Computed values

bismuth magnesium oxide BiMgO3 (R3) | DFT-r2SCAN | shear modulus: 59 GPa | Young modulus: 152 GPa